Computed values

Q: What does r2SCAN give for RuSi (space group Pm-3m) (in shear on (110) along [1-11], other stresses relaxed) (remark: past the first instability in r2SCAN)?
A: The lowest phonon frequency (over a small supercell's wavevectors without the translations, negative if imaginary, at 14% shear strain) is -2.02 THz and the lowest phonon frequency (over a small supercell's wavevectors without the translations, negative if imaginary, at 17.5% shear strain) is -3.31 THz.

Q: What does RPBE on rescaled r²SCAN geometries give for a free-standing 1.17 nm thick (01-11) film of ditantalum nitride (Ta$_2$N) (space group P-3m1, no. 164) (15 atomic planes, Ta termination top and bottom, bulk-truncated d$_{12}$(Ta–N) = 0.18 Å, 300 K, I ∥ [11-2-3]) (remark: not checked against measurements)?
A: The ballistic conductance per width (Fermi level shifted by -0.2 eV) is 6.91 G₀/nm, the ballistic conductance per width (Fermi level shifted by -0.1 eV) is 7.11 G₀/nm, the ballistic conductance per width (Fermi level shifted by +0.1 eV) is 9.87 G₀/nm and the ballistic conductance per width (Fermi level shifted by +0.2 eV) is 10.5 G₀/nm.

Q: What does r²SCAN ΔSCF on r²SCAN+rVV10 geometries give for a C atom (in C7H17HfN2O2; bonded to 2 H, N and C; one of 2 alike) of the adsorbed product of the step O-Hf(NEtMe)3* + HCOOH → O-Hf(NEtMe)2(O2CH)* + HNEtMe (earlier: Hf(NEtMe)4 binds at O-H and loses NEtMe as HNEtMe) on silanol-terminated SiO$_2$ (α-cristobalite, (101) face) with 4.9 single ≡Si–OH sites per nm² (coverage 0.61 × 10¹⁴ cm⁻²) (remark: not checked against measurements; the product may have lower forms)?
A: The core-level C 1s binding-energy shift (relative to C bonded to 2 H, N and C in gaseous Hf(NEtMe)4) is 0.04 eV, the initial-state part of the C 1s shift (relative to C bonded to 2 H, N and C in gaseous Hf(NEtMe)4) is 0.60 eV and the final-state (screening) part of the C 1s shift (relative to C bonded to 2 H, N and C in gaseous Hf(NEtMe)4) is -0.56 eV.

Q: What does TASK give for oxygen vacancy near the interface of silicon (001) with Si$_4$O$_5$N$_2$ (layer: amorphous Si$_4$O$_5$N$_2$, distance from interface 2: 4.8 Å, bonded atoms: 2 Si) (remark: one site in one model; the carrier is trapped on other atoms nearby; its rebonding leaves an atom further out short of a bond; not converged with the cell's size; the same calculation in HSE06 missed its lab check)?
A: The effective correlation energy U (charge +1) is -0.92 eV.